Calculated properties

Q: What does SevenNet-0 (machine-learned potential) give for B20 MnSi (001) in P2_13 (6.8 Å thick film)?
A: The surface energy per unit area is 1.8 J/m2.